Computed values

| compound | symmetry | functional | result |
|---|---|---|---|
| hexagonal BrF2Na | P63/mmc | HSE06 | calculated E_gap 3.29 eV |
| monoclinic AsOTa | P21/c | TASK | mean density of states in a window of roughly ±0.4 eV centred on EF 0.218 states/eV per atom |